First-principles data

crystal; case; functional; remark; result
gaseous Pt(CO)2(NCMe); name: (acetonitrile)dicarbonylplatinum; binary-encounter-Bethe (BEB) theory on G0W0 levels//ωB97X-D3(BJ); not checked against measurements; "total electron-impact ionization cross section Q_ion(70 eV) 19.2 Å²; total electron-impact ionization cross section Q_ion(100 eV) 19.1 Å²; total electron-impact ionization cross section Q_ion(200 eV) 15.8 Å²; total electron-impact ionization cross section Q_ion(500 eV) 9.58 Å²; total electron-impact ionization cross section Q_ion(1000 eV) 5.89 Å²"
hydroxylated monoclinic-phase ZrO2 (-111), bridging OH site density 4.5 per nm²; reaction O-H* + ZrCp(NMe2)3 → O-Zr(NMe2)3* + CpH (first ligand exchange), surface cell area 1.33 nm²; RPBE//r²SCAN+rVV10; "r2SCAN+rVV10 missed its lab check on barriers; a higher saddle may lie on the way; the saddle covers only a later part of the step; the saddle covers only part of the step"; reverse barrier from the adsorbed products 1.00 eV